Q: What does r2SCAN+rVV10 give for Ta(110)/TiO2(110) (rutile type)?
A: The interface spacing is 1.32 Å.

Q: What does r2SCAN+rVV10 with HSE06 band edges give for P42/mnm MgF2(100) on top of Fm-3m BaSe(100)?
A: The valence band offset ΔEv (positive if lower in BaSe) is -5.17 eV and the conduction band offset ΔEc (positive if lower in BaSe) is 1.79 eV.

Q: What does r2SCAN+rVV10 with HSE06 band edges give for Pnma Ca3AsN(100) on top of Pm-3m Ca3BiN(110)?
A: The valence band offset ΔEv (positive if lower in Ca3BiN) is -0.820 eV and the conduction band offset ΔEc (positive if lower in Ca3BiN) is 0.103 eV.

Task: estimate the DFT (r2SCAN) result for the (221) face of ZrNi2RuBe2 [Cmmm] (spin polarization neglected).
Answer: E_surf 2.5 J m-2

Q: What does r2SCAN+rVV10 give for R-3c Al2O3(01-12) covered by Pnma BaSi2O5(100)?
A: The work of separation is 0.859 J m-2, the minimum distance across the interface d_min is 1.88 Å and the interface dipole (ID) is -3.21 eV.

Task: estimate the r2SCAN+rVV10 with HSE06 band edges result for P-3m1 CaO2H2(0001) on top of P-3m1 CaMg2N2(0001).
Answer: valence band offset ΔEv (positive if lower in CaMg2N2) -2.92 eV and conduction band offset ΔEc (positive if lower in CaMg2N2) -0.0797 eV

Task: estimate the r2SCAN+rVV10 result for Pnna GeAsSe(001) covered by C2/c BiVO4(010).
Answer: work of separation 0.354 J m-2, minimum distance across the interface d_min 3.06 Å and interface dipole (ID) 0.418 eV

Task: estimate the r2SCAN+rVV10 result for Pnnm FeAs2(101) covered by F-43m ZnTe(100).
Answer: work of separation 1.05 J m-2, minimum distance across the interface d_min 2.36 Å and interface dipole (ID) -0.545 eV

Task: estimate the r2SCAN+rVV10 result for the Ti(11-20)–Bi2Te3 monolayer interface (remark: the sheet didn't stay whole).
Answer: work of separation without relaxation 4.53 J m-2, interface distance d 1.31 Å, contact work function 3.36 eV and shift of the vacuum level caused by the 2D overlayer 1.18 eV

Task: estimate the r2SCAN+rVV10 with HSE06 band edges result for Fm-3m Ir(100) on a P63mc GaN(11-20) substrate (remark: this method failed a lab check: a barrier's change between two metals on one substrate).
Answer: Schottky barrier height for electrons 1.49 eV and Schottky barrier height for holes 1.71 eV
As measured, Ir on GaN has a Schottky barrier for electrons of 1.12 eV.

Q: What does r2SCAN+rVV10 with HSE06 band edges give for Pnma NaMgF3(001) on top of P21/m PbTi3O7(100)?
A: The valence band offset ΔEv (positive if lower in PbTi3O7) is -4.23 eV and the conduction band offset ΔEc (positive if lower in PbTi3O7) is 2.09 eV.

Task: estimate the G0W0@r2SCAN (with r2SCAN's spin-orbit coupling added) result for Be2HfF8 [P4/nnc].
Answer: theoretical direct QP gap (G₀W₀+SOC) 11.89 eV and theoretical difference between the direct and fundamental band gaps (G0W0+SOC) 0.00 eV

Q: What does r2SCAN+rVV10 with HSE06 band edges give for Cmcm Pd3Te2(010) on a P42/nmc ZrO2(001) substrate (remark: this method failed a lab check: a barrier's change between two metals on one substrate)?
A: The Schottky barrier height for electrons is 1.44 eV and the Schottky barrier height for holes is 4.25 eV.

Q: What does DFT (r2SCAN) give for CuAl2SiBS7 [P31]?
A: The E_form is -0.8 eV atom⁻¹.

Q: What does r2SCAN+rVV10 with HSE06 band edges give for In2Se3-oct on SnS2 (remark: this method failed a lab check: barrier for holes)?
A: The valence band offset ΔEv (positive if lower in In2Se3-oct) is -0.491 eV.

Task: estimate the HSE06 + spin-orbit coupling result for Al0.1875Ga0.8125N/In0.125Al0.75Ga0.125N on Al0.1875Ga0.8125N(0001) (remark: this method failed a lab check: barrier for holes).
Answer: valence band offset ΔEv (positive if lower in In0.125Al0.75Ga0.125N) 0.221 eV